Simulation summary

crystal; symmetry; system; method; remark; result
HfK2Cl2F4; #12; -; r²SCAN + spin-orbit coupling; -; r2SCAN gap with the coupling 6.21 eV
intermetallic WFeRu2; #123; -; r²SCAN; metallic, and in good metals electrons carry most of the heat; "bulk over shear modulus 2.61; longitudinal sound speed 5.51 km/s; transverse sound speed 2.77 km/s; mean sound speed 3.11 km/s; Debye temperature 387 K; minimum lattice thermal conductivity 1.1 W/(m K)"
sodium lanthanum titanium sulfide (Na3La2TiS6); #12; -; r²SCAN; -; "nearest neighbours (Ti–S) 2.52 Å; nearest neighbours (Na–S) 2.85 Å; nearest neighbours (La–S) 2.86 Å"
intermetallic ZrPd5Pt2; #55; -; r²SCAN; -; states at Fermi level with spin-orbit coupling 0.71 per eV per atom
titanium antimonide (Ti8Sb); #139; -; r²SCAN; -; "field gradient Vzz (Sb) -5.54 ×10²¹ V/m²; field gradient's asymmetry (Sb) 0.00; quadrupole coupling size (Sb) 72.8 MHz; highest NQR line (Sb) 21.8 MHz"
intermetallic HfPd6Ga; #123; -; r²SCAN; -; "colour CIELAB (L*) 81; colour CIELAB (a*) 0.00; colour CIELAB (b*) -4; colour CIELAB (C*) 4"
Cs3Pu4Br12; Im-3; -; r²SCAN+U; -; formation energy -1.99 eV per atom
Sr5As2P6; #12; -; r²SCAN+rVV10; -; "shear modulus 33.9 GPa; Young's modulus 82.9 GPa; Poisson ratio 0.22; density 3.77 g/cm³; hydrostatic bulk modulus 49.5 GPa; universal anisotropy index 0.46"
palladium silver antimonide (Pd3Ag2Sb2); #166; -; r²SCAN; -; formation energy -0.26 eV per atom
AgCuSe2O8; #2; -; r²SCAN; -; distance to the next valence band of its spin 0.02 eV
cesium plutonium vanadium iodide (CsPuVI6); #149; -; r²SCAN+U; -; formation energy -1.30 eV per atom
gadolinium cobalt boride (GdCo4B); #191; -; r²SCAN; -; "field gradient Vzz (B) -0.46 ×10²¹ V/m²; field gradient's asymmetry (B) 0.50; quadrupole coupling size (B) 0.451 MHz; highest NQR line (B) 0.235 MHz"
gallium titanium selenide (GaTi4Se8); #166; -; r²SCAN; -; "magnetisation 0.016 T; spin polarisation at Fermi level 20 %"
platinum tin selenide (PtSnSe); #198; 119Sn Mössbauer spectrum; r²SCAN; -; "isomer shift against CaSnO3 or SnO2 (Sn) 1.99 mm/s; quadrupole splitting (Sn) -1.87 mm/s; field gradient Vzz (Sn) 22.5 ×10²¹ V/m²; field gradient's asymmetry (Sn) 0.00"
lutetium chromium silicide (LuCr2Si2); #139; -; r²SCAN; -; net magnetic moment 0.00 μB per atom
potassium barium neptunium oxide (KBaNpO4); #107; -; r²SCAN; -; "energy above hull 0.0 meV/atom; cohesive energy 5.67 eV/atom; density 6.22 g/cm³; formation energy with spin-orbit coupling -3.030 eV/atom"
intermetallic Ba2Zn3Ga5; #115; -; r²SCAN; -; "mean Bader basin volume (Ba) 26.1 Å³; mean Bader basin volume (Zn) 20.0 Å³; mean Bader basin volume (Ga) 21.7 Å³"
intermetallic SrPt2Sn4; #62; -; r²SCAN; -; "electrons per atom (filled shells, Pt 5d) 9.1; band centre from the Fermi level (filled shells, Pt 5d) -3.90 eV; electrons per atom (filled shells, Sn 5s) 1.6; band centre from the Fermi level (filled shells, Sn 5s) -7.57 eV; electrons per atom (filled shells, Sn 5p) 2.7; band centre from the Fermi level (filled shells, Sn 5p) -3.62 eV"
SrAu2F8; I422; -; r²SCAN shifted to the HSE06 gap; -; "refractive index at long wavelengths 1.60; electronic permittivity 2.57; refractive index at 589 nm 1.62; birefringence at long wavelengths 0.097; birefringence at 589 nm 0.105; Abbe number 44"
Fe3Co5; Imm2; -; r²SCAN; -; volume 11.3 Å³ per atom
Ca3GeS4; #25; -; r²SCAN; -; mean electron effective mass 0.48 electron masses
CrCeSrBaO6; #1; -; r²SCAN+U; -; "nearest neighbours (Cr–O) 1.87 Å; nearest neighbours (Ce–O) 2.19 Å; nearest neighbours (Sr–O) 2.61 Å; nearest neighbours (Ba–O) 2.73 Å"
yttrium copper germanide (YCu4Ge2); #65; -; r²SCAN; -; "unscreened plasma energy of free electrons 6.10 eV; least unscreened plasma energy over polarisations 5.51 eV; lowest plasmon 15.28 eV; plasmonic quality −ε1/ε2 at 633 nm 0.20; sunlight absorbed by an opaque piece 37 %; daylight through a 10 nm film 32 %"
thallium triborate; #15; -; r²SCAN; -; "elastic constant (C11) 126 GPa; elastic constant (C12) 59.6 GPa; elastic constant (C13) 55.3 GPa; elastic constant (C22) 220 GPa; elastic constant (C23) 33.7 GPa; elastic constant (C33) 131 GPa"